Q: What does r²SCAN+rVV10 give for tetrakis(dimethylamido)hafnium adsorbed on a full inhibitor layer of thiophene (bound by thiophene → C4H4S*; 2.5 per nm²) on clean (0001) surface of ruthenium (1.57 nm² cell)?
A: The nearest-neighbor distance from the molecule's Hf to inhibitor S is 3.14 Å, the vertical position of the precursor's Hf atom relative to the topmost non-hydrogen atom of the unperturbed layer, positive above is 2.6 Å and the Q_Bader(adsorbate) is 0.00 e.